Calculated properties

With rev-vdW-DF2, we obtain for Rh(cyclo[C(CH₂)CHCHCHCH])(1,3-cyclohexadiene) adsorbed on Rh(100) (chd: 1,3-cyclohexadiene) (remark: an adsorbate's ring lies on the surface, and has nearly left its metal; some starts fell apart, so it may be short-lived) a net Bader charge on the adsorbate of -0.23 e, a work function change on adsorption (one adsorbate per 1.82 nm²) of -0.96 eV and a highest harmonic wavenumber of the adsorbate of 3097 cm-1.
With rev-vdW-DF2, we obtain for NO adsorbed on the Mo(110) surface with 2.3 preadsorbed EtCp ligands per nm² (slab cell with a surface area of 1.75 nm²) a net Bader charge on the adsorbate of -1.33 e, a work function change on adsorption of 0.05 eV and a highest harmonic wavenumber of the adsorbate of 906 cm-1.
Calculations on aniline adsorbed on hydroxylated monoclinic ZrO2(-111), with 2.3 terminal OH, 2.3 bridging OH and 2.3 H2O per nm² (adsorbed as the whole molecule, 0.75 per square nanometre) with r²SCAN+rVV10 yield a net Bader charge on the adsorbate of 0.09 e and a vacuum level shift on adsorption of -0.44 eV.
Calculations on CH₃C(CH)NC(CH₂)NC(CH₂)CH₂ on η2-CuAl(001), Al/Cu termination, axes chosen so that b < c < a with rev-vdW-DF2 yield a net Bader charge on the adsorbate of -2.57 e, a work function change on adsorption (one adsorbate per 1.48 nm²) of -0.31 eV and a highest harmonic wavenumber of the adsorbate of 3164 cm-1.